Calculated properties

Compound, Space group, Functional, Energy of formation [eV/atom]
ScIr3Si7, R-3c, r2SCAN, -0.71